Simulation summary

- 4H-SiC (P63mc), Mg on Si's site next to O on C's site, 4H polytype, charge +1, spin 1/2, on the hexagonal site of C and the quasi-cubic site of Si, about C1 symmetry, nucleus: C with 3 Si at 1.85 to 1.86 Å and 1 Mg at 2.16 Å, with the most spin: r²SCAN on HSE06 geometries Voronoi atomic spin population ρ 0.453 electrons
- bare monoclinic HfO2(-111), surface Hf atom (bonded to 6 O, and to N of the adsorbate; 0.8 Å below the adsorbate-free surface's top heavy atom; one of 2 alike) beside intact adsorbed Ta(NMe2)5, coverage 0.76 per nm²: HSE06 ΔSCF on r²SCAN+rVV10 geometries (remark: its lab check passed, but had no case like this; partly dissociated, with a bond stretched by over 18%; its calibration, in a metal, may not carry over; less sure for a transition metal in a compound) E_B(Hf 4f7/2) (adsorbate-free surface E_vac = 0, calibrated to one experimental line) 21.44 eV
- the fourth transition state in the aqueous cleavage of the Si-O bond of Si(OH)F2-OSiH3 (a cluster model of SiO2) by F⁻, 4 further explicit waters, etchant at 1 mol/L, associative path; at this point: H transfer: B3LYP-D4/C-PCM Si–O distance to the leaving group 1.846 Å, magnitude of the imaginary vibrational frequency 379 cm⁻¹
- wz-ZnO with a cation-site Cd concentration of 8.33%, (0001) growth plane, +2% biaxial strain, one quasi-random Zn44Cd4O48 simulation cell, free of domain walls: r²SCAN+rVV10 clamped-ion contribution to the piezoelectric constant e33 -0.61 C/m², e33 (internal-strain contribution) 2.30 C/m², clamped-ion C33 272 GPa
- bond scission in Si3H8* to give SiH3SiH2* and SiH3* on Si-terminated Mo3Si(110) with a pre-existing F adlayer of 14.8 atoms per nm², 1.35 nm² surface supercell: rev-vdW-DF2 (remark: not checked against measurements; the surface itself rearranges; the layer rearranges into a lower form than its reference; it may split as it lands; the layer rearranges into a higher form than its reference, and a lower one may exist; the layer has a lower arrangement that the search missed; may include a further rebuilding of the surface) reaction energy at infinite separation of the adsorbed species -0.01 eV
- clean (100) facet of the cubic polymorph of TaN (distorted structure), Cl atom (bonded to Si, and to Ta of the surface; Cl-Si 2.50 Å, Cl-surface Ta 2.52 Å; one of 3 alike) of intact adsorbed Si2Cl6, adsorption density 0.65 nm⁻²: r²SCAN ΔSCF on r²SCAN+rVV10 geometries (remark: its lab check passed, but had no case like this; the thin slab distorts; the surface is metastable, as it has a lower form; partly dissociated, with a bond stretched by over 18%; the slab is probably too thin, so it may be 0.4 eV off) Cl 2p3/2 core-level binding energy (CLBE, Fermi-level reference, aligned to one measured peak) 199.06 eV
- decomposition of adsorbed AlH(CH3)2 to adsorbed AlH(CH3) and CH3 over Al/Ir-terminated IrAl(110) with 15.6 preadsorbed iridium atoms per square nanometer, 1.02 nm² surface supercell: harmonic transition-state theory on rev-vdW-DF2 (remark: this method missed its lab check on clean surfaces' barriers; a bond is so stretched that an adsorbate may be little more than its pieces; an adsorbed state may be short-lived; further bonds break past the saddle) log10 of the site-normalized backward rate constant in s⁻¹ at unit coverages, 300 °C 2.4
- tetragonal tantalum phosphide (I41md, no. 109), free-standing (001) nanofilm (thickness 1.14 nm), asymmetric slab of 8 atomic layers, ordered O adlayer (9 atoms/nm²) on the Ta-terminated top surface: r2SCAN meta-GGA Fermi-level DOS normalized per conductor atom 0.224 states/(eV atom)
- (101) surface of α-cristobalite SiO2 with 4.9 Q³ silanols/nm², band of the bend of OH bonded to Si (mixed with the Si-O stretch of OH bonded to Si; motion of the slab's own bonds; the lower in wavenumber of 2 such; one mode per cell) at the reacting site before the step O-SiMe3* + WF6 → O-WF5* + SiMe3F (earlier: SiMe3(NMe2) binds at O-H and loses NMe2 as HNMe2), 1.6 nm² supercell: rev-vdW-DF2 (remark: such values missed their lab check in r2SCAN+rVV10) ω_harm 866 cm⁻¹
- bixbyite In2O3 (Ia-3), Ga on In's site next to Mg on In's site, charge 0, spin 1/2, on the In site with 6 O at a mean 2.18 Å and the In site with 6 O at a mean 2.19 Å, about C1 symmetry, nucleus: In with 6 O at 2.18 to 2.20 Å, 3.78 Å from the atom with the most spin: r²SCAN on HSE06 geometries (remark: a lower, rearranged state exists) indium-115 quadrupole coupling constant eQV_zz/h 142 MHz, Voronoi atomic spin population ρ -0.002 electrons
- aluminum nitride, platinum-for-aluminum substitution (PtAl), charge +1, spin 1, about C3v symmetry, nucleus: N with 3 Al at 1.88 to 1.91 Å and 1 Pt at 2.05 Å, 2.05 Å from the atom with the most spin, mean of 3 alike: r²SCAN on HSE06 geometries (remark: in a test radical the isotropic part was over 25% off the all-electron value) a_iso(¹⁴N) 12.2 MHz, ¹⁴N anisotropic hyperfine constant b (A∥ = a + 2b) 4.62 MHz
- gas-phase reaction MoCp2 + Si(OOH)(OSiH3)3 → MoH(OOSi(OSiH3)3)Cp2, second reactant: a molecular model of a hydroperoxide; surface modeled: silica: PW6B95-D3(BJ)//ωB97X-D3(BJ) (remark: not checked against measurements) activation enthalpy ΔH‡ at 298 K for the singlet pathway from isolated reactants -2.7 kJ mol⁻¹
- aqueous Si-O scission with the HF/H3O⁺ pair as the etchant (Si(OH)3-OSi(OH)2F cluster for SiO2), associative reaction path, 1 M etchant as a preformed complex, 3 added explicit waters: PBE0-D3(BJ)/SMD//B3LYP-D4 (remark: this method missed its lab check; in ωB97M-V/SMD it lies below a neighboring minimum, so is no barrier from that side) ΔG‡(TS2, H transfer) measured from the separated reactants at 25 °C 46.3 kJ mol⁻¹, Gibbs energy ΔG at 25 °C of transition state 3 (silicon–oxygen bond cleavage accompanied by hydrogen transfer) referenced to infinitely separated reactants 47.2 kJ mol⁻¹
- Si2H6* → SiH3SiH2* + H* elementary reaction on Si-terminated PtSi ((011) facet, axes b < a < c) with an Pt precoverage of 17.7 per nm², 1.58 nm² surface supercell: harmonic transition-state theory on rev-vdW-DF2 (remark: this method missed its lab check on clean surfaces' barriers; a pose with a barely broken bond is lower; an adsorbed state may be short-lived; no saddle, as the path falls straight to the products; may be too fast, as any rise to the separated fragments isn't counted; a reactant or product has no intact minimum) log10 of the site-normalized backward rate constant in s⁻¹ at unit coverages, 300 °C 0.1
- vapor-phase ligand metathesis of TiHCl3 with AlH3 giving TiH2Cl2 and AlH2Cl: collision-limit rate theory on PW6B95-D3(BJ)//ωB97X-D3(BJ) (remark: not checked against measurements; no saddle was found, and the real rate may be far lower) log10 of the upper-bound bimolecular rate constant in cm³/(molecule·s) at 100 °C (high-pressure limit) -13.2, log10 of the upper-bound bimolecular rate constant in cm³/(molecule·s) at 200 °C (high-pressure limit) -12.1, log10 of the upper-bound bimolecular rate constant in cm³/(molecule·s) at 300 °C (high-pressure limit) -11.4, log10 of the upper-bound bimolecular rate constant in cm³/(molecule·s) at 400 °C (high-pressure limit) -10.9
- monoclinic zirconium oxide, niobium-for-zirconium substitution paired with a carbon-for-oxygen substitution (NbZr–CO), charge -2, spin 1/2, on the O site with 4 Zr at a mean 2.21 Å, about C1 symmetry, nucleus: O with 3 Zr at 2.13 to 2.17 Å and 1 Nb at 2.33 Å, 2.33 Å from the atom with the most spin: HSE06 hybrid DFT isotropic hyperfine interaction with the oxygen-17 nucleus -3.04 MHz, ¹⁷O dipolar hyperfine coupling T (A∥ = a_iso + 2T) -1.96 MHz, C_Q(¹⁷O) -0.75 MHz, EFG asymmetry (V_xx − V_yy)/V_zz 0.60, Voronoi atomic spin population ρ 0.015 electrons, N_p↑ − N_p↓ in the atom's PAW sphere 0.002 electrons
- (111) facet of CaF2, reaction Ca* + 2 F* + 2 Zn(C2H5)2(g) → Ca vacancy + Ca(C2H5)2(g) + 2 ZnF(C2H5)(g) at a top Ca atom (originally bonded to 7 F), surface unit cell of 1.52 nm²: ωB97M-V//r²SCAN+rVV10 (remark: r2SCAN+rVV10 missed its lab check on which materials etch) net reaction energy per atom removed 9.87 eV
- amorphous In-Ga oxide (In:Ga = 3:1), O atom (bonded to 2 In and 1 Ga; 3.60 Å from the defect) at interstitial H (charge -1; as a hydroxyl; nearest metals Ga at 2.7 Å, Ga at 2.7 Å, In at 2.8 Å, In at 2.8 Å and Ga at 3.2 Å): LAK on r²SCAN geometries (remark: such values missed their lab check; a learned potential made the glass; metals trap two of the electrons, and in HSE06 such forms are almost never as stable as charge +1; includes a lasting rearrangement of the glass) ¹⁷O quadrupolar coupling constant C_Q 5.40 MHz
- diamond cubic Si (Fd-3m), In on Si's site next to interstitial Li, charge 0, C3v symmetry, atom: the defect's Li, with 9 Si and 1 In as neighbours: RPBE at r²SCAN's lattice largest wavenumber from the one-atom partial Hessian (rest of the 64-site supercell frozen, one k-point) 410 cm⁻¹
- a Si dangling bond (backed by three Si) near the interface of HfSiO4 on Si(001), 0.5 Å into the Si from interface 2, the lower (001) face of Si against HfSiO4, total charge 0, reaction: Si-F + H2O → Si-OH + HF: HISS + transition-state theory with a kT/h prefactor (remark: one path at one site in one model; an end point may not be fully relaxed; not checked against measurements) log10 of the ZPE-corrected forward rate constant in s⁻¹ at 125 °C 5.3, log10 of the ZPE-corrected forward rate constant in s⁻¹ at 400 °C 8.6, log10(k_reverse [s⁻¹]) at 125 °C, incl. ZPE 4.4, log10(k_reverse [s⁻¹]) at 400 °C, incl. ZPE 8.1
- hexagonal hafnium diboride (P6/mmm, no. 191), diffusion of interstitial hydrogen, tunneling neglected, along the fastest diffusion direction, which lies in the (001) plane: r²SCAN + harmonic transition-state theory (remark: not checked against measurements) log₁₀ D (D in m²/s) at 100 °C -14.5, log₁₀ D (D in m²/s) at 400 °C -11.1, log₁₀ D (D in m²/s) at 800 °C -9.5, activation energy for diffusion from the Arrhenius slope at 400 °C 0.57 eV, log10 D_0 (D_0 in m²/s, T = 400 °C) -6.8
- Si vacancy with N in place of C beside it near the interface of SiO2 on the polar faces of 4H-SiC, distance from interface 1 3.2 Å, within 4H-SiC, (0001) Si-face in contact with SiO2: TASK (remark: one site in one model; the same calculation in HSE06 missed its lab check) thermodynamic charge-state transition energy (-1/-2) measured from the valence band top of 4H-SiC 1.74 eV, thermodynamic charge-state transition energy (-2/-3) measured from the valence band top of 4H-SiC 2.44 eV
- amorphous In-Ga-Zn-O (In:Ga:Zn = 1:3:6), O atom (neighbours Ga at 1.88 Å (which has 4 O), Zn at 1.97 Å (4 O), Zn at 2.04 Å (3 O), In at 2.13 Å (5 O); 2.62 Å from the defect) at an O vacancy holding one H (charge +1; as H on metal; the missing O was bonded to 1 Ga and 3 Zn; nearest metals Zn at 1.8 Å, Zn at 1.8 Å, Zn at 2.7 Å, Zn at 2.9 Å and Ga at 2.9 Å): HSE06 ΔSCF on r²SCAN geometries (remark: not checked against measurements; a learned potential made the glass; includes a lasting rearrangement of the glass; without the cell's charged background, about 0.2 eV higher per unit of positive charge) oxygen 1s core-level binding energy minus its mean value in the film without defects 0.90 eV
- chlorinated α-Al2O3(0001), with 5.1 terminal Cl and 5.1 bridging OH per nm², etch step *AlCl + HF(g) → *AlCl-F + H (on 1 O) (HF splitting its H-F bond), 1.37 nm² cell: transition-state theory on HSE06-D3(BJ)//r²SCAN+rVV10 (remark: not checked against measurements; the saddle may be that of another motion) common logarithm of the rate in s⁻¹ per empty site for crossing the barrier from the gas at 1 Torr and 25 °C 3.3, common logarithm of the rate in s⁻¹ per empty site for crossing the barrier from the gas at 1 Torr and 250 °C 2.8, common logarithm of the rate in s⁻¹ per empty site for crossing the barrier from the gas at 1 Torr and 600 °C 2.7, base-10 logarithm of the first-order rate constant in s⁻¹ for reaction of the adsorbed reactant at 25 °C 6.9, base-10 logarithm of the first-order rate constant in s⁻¹ for reaction of the adsorbed reactant at 250 °C 9.3, base-10 logarithm of the first-order rate constant in s⁻¹ for reaction of the adsorbed reactant at 600 °C 10.5
- tetragonal (P42/nmc) HfO2 with N on 3.12% of the anion sites and compensating vacancies on 1.56% of the O sites, clamped to the polar phase's (001) plane at 0% biaxial strain, in its own lowest orientation, Hf32O61N2 cell: r²SCAN+rVV10 (remark: this method missed its lab check; the tetragonal cell is distorted, and is tetragonal only on average) relative energy with respect to the ferroelectric Pca2_1 film 59.8 meV per formula unit
- gas-phase insertion pathway from PtCl2(CO)2 + GeH2 to Pt(GeH2Cl)Cl(CO)2: ωB97M-V//ωB97X-D3(BJ) (remark: this method missed its lab check on transition metals' reaction enthalpies) ΔH_r(T = 298 K) -266.8 kJ mol⁻¹, reaction Gibbs energy Δ_rG at 100 °C and 1 bar -208.8 kJ mol⁻¹, reaction Gibbs energy Δ_rG at 200 °C and 1 bar -192.5 kJ mol⁻¹, reaction Gibbs energy Δ_rG at 300 °C and 1 bar -176.3 kJ mol⁻¹, reaction Gibbs energy Δ_rG at 400 °C and 1 bar -160.1 kJ mol⁻¹
- gallium(III) nitride, beryllium in an interstitial position (Be_i), charge +2, C3v symmetry, local vibrational mode: the highest of 3, 2-fold degenerate: HSE06 at r²SCAN's lattice harmonic vibrational wavenumber 839 cm⁻¹
- HF2⁻ attack on a ScCl2(H2O)-NHSc(OH)2(H2O) cluster representing ScN with Sc–N bond rupture in aqueous medium, explicit solvation by 3 further H2O, 1 mol dm⁻³ etchant, mechanism in which the metal first coordinates the new ligand: PBE0-D3(BJ)/SMD//B3LYP-D4 (remark: this method missed its lab check; rough, as its top isn't a saddle; the metal has fewer neighbors than in many solids, so may react far more easily than its film; the metal may hold too few waters; ωB97M-V's barriers on metals are below measured ones; forms with a further bridge, which can be much lower, were left out) Gibbs free energy barrier at 25 °C (largest rise from the reactants or any preceding minimum) 50.3 kJ mol⁻¹, log10 of the reaction rate per bond in 1/s from the Eyring equation at 25 °C with 1 M etchant 4.0
- amorphous SiO2 on amorphous InGaZnO4, Si atom (bonded to 4 O at 1.61 to 1.67 Å; 4.1 Å from the defect's centre; 1.2 Å into the amorphous SiO2 from the interface) at an O vacancy with added N (charge +5; 0.9 Å into the amorphous InGaZnO4 from the interface) in a stack: HSE06 hybrid DFT (remark: one small model of the interface; includes a wider rearrangement of the stack; an unsure alignment; atoms move off their sites) ground-state intrinsic atomic orbital charge q_IAO of Si 1.79 e
- CH2N(CH)CH2* dissociation into CH2NCH2* and CH* on Pt(111): r²SCAN+rVV10//rev-vdW-DF2 (remark: not checked against measurements) reaction energy at infinite separation of the adsorbed species -0.89 eV
- first transition state in the aqueous cleavage of the Si-F bond of Si(OH)3-F by acid hydrolysis with H3O⁺, 2 further explicit waters, etchant at 1 mol/L, associative path; at this point: Si-O forms: B3LYP-D4/C-PCM Si–F distance to the leaving group 1.641 Å, magnitude of the imaginary vibrational frequency 95 cm⁻¹, d(Si–O) of the forming bond 2.212 Å, angle of the bond being formed to the leaving-group bond 180 deg
- cubic ordered AlSb0.125As0.875 (F-43m, no. 216), potassium-for-aluminum substitution (KAl), ordered alloy, 16e site, CN = 4 (As), mean bond 2.48 Å: r2SCAN meta-GGA (remark: the spin is unsure) number of unpaired electrons in the 0 charge state 2, number of unpaired electrons in the -1 charge state 1, number of unpaired electrons in the -2 charge state 0.0, m_loc(K), q = 0, PAW-sphere projection 0.06 μ_B